Simulation summary

[ωB97M-V//PBE0-D3(BJ)] gas-phase reaction Be(NEt2)2 → Be(NHEt)(NEt2) + C2H4 (remark: not checked against measurements): activation enthalpy at 298 K (one step) = 286.8 kJ/mol, Gibbs energy of activation at 298 K and 1 bar (one step) = 286 kJ/mol, Gibbs energy of activation at 500 K and 1 bar (one step) = 285 kJ/mol, Gibbs energy of activation at 700 K and 1 bar (one step) = 285 kJ/mol
[transition-state theory with Eckart tunneling on r²SCAN-D4//ωB97X-D3(BJ) (ωB97X-V for some structures)] the gas-phase silylation MoCl5 + SiH2Cl2 → Mo(SiHCl2)Cl4 + HCl (remark: not checked against measurements): log10 of the rate constant in cm³ molecule⁻¹ s⁻¹ (100 °C, high-pressure limit) = -26.8, log10 of the rate constant in cm³ molecule⁻¹ s⁻¹ (200 °C, high-pressure limit) = -24.3, log10 of the rate constant in cm³ molecule⁻¹ s⁻¹ (300 °C, high-pressure limit) = -22.6, log10 of the rate constant in cm³ molecule⁻¹ s⁻¹ (400 °C, high-pressure limit) = -21.5
[r2SCAN meta-GGA] amorphous Ga2O3 (a-Ga2O3), O atom (bonded to 3 Ga; 2.40 Å from the defect) at an O vacancy holding two H (charge 0; as two H on metals; the missing O was bonded to 3 Ga; nearest metals Ga at 1.6 Å, Ga at 1.8 Å, Ga at 2.7 Å, Ga at 2.8 Å and Ga at 3.4 Å) (remark: such values missed their lab check; a learned potential made the glass): quadrupole coupling C_Q of ¹⁷O = 5.87 MHz, field-gradient asymmetry η = 0.18
[transition-state theory on r²SCAN+rVV10 (no better than guessing on published processes)] bare TiN(100) versus amorphous SiO2 with 4.1 OH per nm², initial uptake of RuO4 after the inhibitor butylphosphonic acid (100 Pa; a layer with a one-molecule gap in each cell wherever it stays), precursor at 10 Pa (remark: this method missed its lab check on sticking probabilities; first steps on ideal surfaces, not a film's selectivity; one patch of a glass that a learned potential made; the slab has a lower form; this approach missed its lab check on selectivity; uptake on TiN(100) is rough): log10 of the uptake rate on TiN(100) over that on SiO2 (150 °C) = 9.6, log10 of the uptake rate on TiN(100) over that on SiO2 (250 °C) = 8.5, log10 of the uptake rate on TiN(100) over that on SiO2 (350 °C) = 7.6
[CCSD(T)//ωB97X-D3(BJ)] dissociative electron capture by gaseous PtI2 to give PtI⁻ and atomic iodine (remark: not checked against measurements): thermochemical threshold energy at 0 K = 0.16 eV
[r²SCAN with spin–orbit coupling] titanium arsenide TiAs in P6_3/mmc, r2SCAN structure: mean Fermi velocity = 3.22 ×10⁵ m/s
[transition-state theory on optB88-vdW//r²SCAN+rVV10] clean molybdenum (110) surface, reaction [C2H5S]* + Mo(CO)6 → [C2H5S]Mo(CO)5* + CO at a full inhibitor layer of ethanethiol (bound by EtSH → C2H5S* + ½ H2; 5.9 per nm²), 1.54 nm² cell, gas at 10 Pa (remark: not checked against measurements; from a constrained structure, not a true saddle; the final products' energy is unknown; with estimated vibrations): log10 of the net rate per site in s⁻¹, ignoring competing reactions (150 °C) = -46.0, log10 of the net rate per site in s⁻¹, ignoring competing reactions (250 °C) = -37.9, log10 of the net rate per site in s⁻¹, ignoring competing reactions (350 °C) = -32.4
[HSE06-D3//r²SCAN+rVV10] SiMe2(NMe2)2 adsorbed on β-Si3N4(0001) with 6.0 F and 6.0 NH per nm², coverage 0.67 per nm², intact (remark: not checked against measurements): adsorption energy (negative if bound) = -0.55 eV
[rev-vdW-DF2//r²SCAN+rVV10] otherwise clean (2×4)-reconstructed (001) surface of InP with mixed dimers, reaction C2H5* → C2H5(g) (desorption of a radical) at a surface In atom, a neighbouring P bears nothing, 2.77 nm² cell (remark: not checked against measurements): desorption energy = 1.06 eV
[r²SCAN+rVV10] bare W(110), reaction [C8H19O3P]* + Mo(CO)6 → [C8H19O3P]Mo(CO)5* + CO at a full inhibitor layer of octylphosphonic acid (bound by OctPO3H2 → PC8H18O3* + ½ H2; 5.4 per nm²), 1.48 nm² cell (remark: not checked against measurements; from a constrained structure, not a true saddle): transition-state energy (relative to the separated reactants) = 6.53 eV, activation barrier (from the adsorbed state) = 7.04 eV
[HSE06-D3//r²SCAN+rVV10] HCl/a-InGaZnO4 with 6.9 surface OH groups per nm², coverage 0.86 per nm², reacted: split into Cl (on In) and H (on O), 1 Cl-H bond opened (remark: not checked against measurements; one small patch, and a learned potential made the glass; the surface is metastable, as it has a lower form; other products may be lower): reactive adsorption energy from the gas (negative if exothermic) = -1.69 eV
[transition-state theory on r²SCAN+rVV10 with PBEsol's prefactor] isolated Ru adatom at the A step of stepped Ru(0001), the step having a square microfacet and Zn in every third edge site (remark: this method missed its lab check on barriers; the adatom is metastable, as it's lower once it enters or rearranges the surface; the slab's magnetism may be an artefact; the added element's arrangement is assumed; the prefactor is assumed, and may be tenfold off): rate per path of descending the step by exchange (25 °C) = 98000 s⁻¹, rate per path of descending the step by exchange (100 °C) = 3.2e+06 s⁻¹, rate per path of descending the step by exchange (250 °C) = 1.7e+08 s⁻¹, rate per path of descending the step by exchange (400 °C) = 1.5e+09 s⁻¹
[transition-state theory on ωB97M(2)//PBE0-D3(BJ)] gas-phase reaction ZnMe(O2CH) → ZnHMe + CO2 (remark: not checked against measurements): log10 of the high-pressure rate constant in s⁻¹ (200 °C) = -2.9, log10 of the high-pressure rate constant in s⁻¹ (300 °C) = 0.0, log10 of the high-pressure rate constant in s⁻¹ (400 °C) = 2.1
[r²SCAN+rVV10] otherwise H-passivated (110) surface of Si, gain peak (mostly the Si-H stretch of SiH bonded to three Si) in the infrared difference spectrum (after less before, reacting groups only, field normal to the surface, 20 cm-1 line width) of the step NH3(g) → NH2* + H* (at two bonded surface atoms (bare Si and bare Si)), 1.3 nm² cell (remark: the product may have lower forms): harmonic wavenumber = 2145 cm-1
[HSE06 hybrid DFT] wurtzite AlN with Mg on 12.5% of the cation sites and Zr on 12.5% of the cation sites, with the dopants filling whole columns along c, stress-free, Al36Mg6Zr6N48 cell (remark: the same calculation in r2SCAN+rVV10 missed its lab check): electromechanical coupling kt² = 11.5 %
[r²SCAN with semicore states] a-InGaZnO (In:Ga:Zn = 5:1:6), O atom (bonded to 2 In and 1 Zn at 1.95 to 2.18 Å), defect-free, quenched sample 1 (remark: such values missed their lab check; a learned potential made the glass): quadrupole coupling C_Q of ¹⁷O = 5.33 MHz
[r2SCAN meta-GGA] silver interstitial in amorphous As2Se3, charge +1, mean over cells (remark: this method missed its lab check; a learned potential made the glass; the guest binds to a flaw of the glass in some cells): barrier to migrate 10 Å from its lowest site = 0.60 eV
[r²SCAN on r²SCAN+rVV10 geometries] freestanding (011)-oriented HfO2 thin film 6 cation layers thick, cut from the ferroelectric orthorhombic Pca2_1 phase, polar axis c, with 3 H2O taken up on each face and 1 × (H⁺ taken off on the positive face and H⁺ added on the negative face) per 37 Å² cell (remark: not checked against measurements): surface energy (mean of both faces, relative to the crystal and free H2O at 0 K) = -0.16 J/m2, energy relative to the bulk monoclinic (P21/c) phase and free H2O at 0 K = 0.0 meV per cation, energy of the crystal that it was cut from relative to the bulk monoclinic (P21/c) phase = 61.7 meV per cation, energy change from the bare film (per cell, taking up H2O, negative if favorable) = -9.834 eV
[HSE06-D3(BJ)//r²SCAN+rVV10] α-cristobalite SiO2(101) with 4.9 OCH3 per nm², reaction aniline → NHPh* + H* (by N-H scission, opening one of the surface's Si-O bonds), 1.63 nm² cell (remark: not checked against measurements): reaction energy (from the separated reactants to the adsorbed products) = 0.85 eV
[r²SCAN+rVV10] a free-standing (0001) film of 7 cation layers cut from wurtzite (P63mc) AlN, 2×2 cell, with 3 × (OH⁻ added on the positive face and H⁺ added on the negative face) per 33 Å² cell (remark: not checked against measurements): polar displacement in the film's middle as a share of the bulk's (along the bulk's direction) = 104 %, polar displacement of the cations relative to the anions in the film's middle (in-plane magnitude) = 0.000 Å, polar displacement of the cations relative to the anions in the film's middle (toward the positive face) = 0.612 Å
[r2SCAN meta-GGA] phosphorus impurity at the CSL Σ5 (210)[001] symmetric tilt boundary in fcc rhodium, one solute atom per 0.81 nm² (remark: only its sign was checked against measurements; the host has moments that may be an artifact): Rice-Wang change in the work of separation per solute atom (negative if embrittling) (solute at its most stable site on either fracture surface) = -0.74 eV, change in the work of separation per area (solute at its most stable site on either fracture surface) = -0.15 J/m²
[ωB97M-V//ωB97X-D3(BJ)] gas-phase dissociation Si(NMe2)2⁺ → Si(NMe2)⁺ + NMe2 (remark: not checked against measurements): dissociation energy at 0 K = 2.27 eV
[HSE06 (relaxed in HSE06)] N occupying the oxygen site in amorphous 1:4:1 In-Ga-Zn oxide, at an O site originally bonded to Ga at 1.83 Å, Ga at 1.87 Å, Ga at 1.97 Å (remark: a learned potential made the glass; not checked against measurements, and a related check on crystals missed; the RPA puts such levels lower in energy; one site in one model): transition level below conduction band (+1/-1) = 1.34 eV
[RPBE on r²SCAN geometries] Cu in Fm-3m, copper vacancy at an extrinsic (111) stacking fault (remark: not checked against measurements): segregation energy (on the site nearest the fault plane, negative if bound) = -0.007 eV
[DFT-LDA] 4-layer MoS2 with AbA BcB CaC AcA stacking, sites lettered from the bottom, anions in capitals (remark: not checked against measurements): spacing between the facing atomic planes of layers 1 and 2 (from the bottom) = 2.891 Å, spacing between the facing atomic planes of layers 2 and 3 (from the bottom) = 2.895 Å, spacing between the facing atomic planes of layers 3 and 4 (from the bottom) = 2.926 Å
[DD-RSH-CAM] bixbyite In2O3 in Ia-3, Zn on In's site, on the 24d site with 6 O neighbours at a mean 2.19 Å (remark: this charge state isn't settled): distance from the Zn atom to its nearest neighbour, O (charge +3) = 1.96 Å, displacement of the Zn atom from the lattice site (charge +3) = 0.49 Å
[ωB97M-V/SMD//B3LYP-D4] aqueous W-O scission with H2PO4⁻ as the etching species (WO2(OH)-OWO2OH cluster for WO3), 3 further explicit waters, etchant at 1 mol/L, a path on which the metal first binds the new group (remark: this method missed its lab check; includes the metal's uptake of water; the metal may hold too few waters; forms with a further bridge, which can be much lower, were left out): Gibbs energy of the reactant complex relative to the separated reactants (25 °C) = -26.3 kJ/mol, Gibbs energy of the intermediate relative to the separated reactants (with the bond whole and a new group other than water on the metal, 25 °C) = -70.5 kJ/mol, Gibbs energy of the second transition state relative to the separated reactants (W-O breaks, 25 °C) = -28.1 kJ/mol, Gibbs energy of the product complex relative to the separated reactants (25 °C) = -33.4 kJ/mol
[optB86b-vdW] bilayer of WSSe (S-W-Se from the bottom) on MoSSe (Se-Mo-S from the bottom) in AbA CaC stacking, sites lettered from the bottom, anions in capitals, strained to a common lattice (remark: not checked against measurements): valence band maximum relative to the vacuum above = -4.720 eV, conduction band minimum relative to the vacuum above = -3.718 eV
[r2SCAN meta-GGA] Ag at an W site in a-WN, mean over sites (remark: a learned potential made the glass): Bader charge of Ag = 0.33 e, Bader volume of Ag = 15.2 Å³, magnetic moment of Ag = 0.0 μB, distance from Ag to its nearest atom = 2.21 Å
[r²SCAN+rVV10] zero-bias junction of FE ZrO2(001) (Pca2_1) with C-terminated TaC(111) on both sides, 8 cation planes thick, rock-salt TaC strained to fit the film, abrupt single-domain model, polarization counted from cubic fluorite (remark: this method missed its lab check; an electrode reconstructed; includes any change in the interface's bonding): change in the electron barrier on polarization switching (pointing away from the electrode minus toward it) = -0.01 eV, change in the electron barrier on polarization switching (pointing away from the electrode minus toward it, scaled to a thick film) = -0.01 eV, effective screening length = 0.000 Å
[r²SCAN+rVV10//rev-vdW-DF2] reaction Ir(MeCp)(cod)* + O* → Ir(cyclo[CCH2CH2CHCHCH2CH2CH])(MeCp)* + OH* on Ir(111), cod: 1,5-cyclooctadiene (remark: the same calculation in rev-vdW-DF2 missed its lab check; a lower path, on which other bonds change too, may exist): activation barrier from the separately adsorbed reactants = 1.12 eV
[detailed balance with unit sticking on optB88-vdW//rev-vdW-DF2] SiHCl3 on Si-terminated CoSi2(111) (remark: the same calculation in rev-vdW-DF2 missed its lab check on binding energies): log10 of the desorption rate constant in s⁻¹ (200 °C) = 11.2, log10 of the desorption rate constant in s⁻¹ (300 °C) = 11.9, log10 of the desorption rate constant in s⁻¹ (400 °C) = 12.4